Simulation summary

La2GaTe [#63] by r²SCAN+rVV10 -> shear modulus 31 GPa, Young's modulus 79 GPa
Zn16O15S [#8] by B3LYP -> density 5.39 g/cm³, energy above competing phases 25 meV/atom
Li2CdGeSe4 [#31] by r²SCAN+rVV10 -> formation energy -0.87 eV/atom
NiSi3P4 [#121] by DD-RSH-CAM -> calculated excess of the least direct gap over the band gap by DD-RSH-CAM 0.10 eV
NiAuIn2 [#164] by r2SCAN -> net magnetic moment 0.00 μB/atom
La7InAl7SbO24 [#1] by r²SCANh -> net magnetic moment 0.00 μB/atom
La2RuZn [#11] by r2SCAN -> net magnetic moment 0.00 μB/atom
CaMg3Cr8F48 [#2] by r²SCAN+U+rVV10 -> bulk modulus 23 GPa
Nb3Tc [#225] by r2SCAN -> density 9.29 g/cm³, energy above competing phases 26 meV/atom, cohesive energy 6.60 eV/atom, states at Fermi level 0.67 per eV per atom
GeI4 [#14] by r2SCAN -> electronic permittivity by r2SCAN 4.31
La2I3Cl3 [Cm] by HSE06 -> calculated least direct gap 3.28 eV, calculated band gap with spin-orbit coupling 2.95 eV
Sr7Mg16PtO24 [Fmm2] by PBE0 -> formation energy -2.60 eV/atom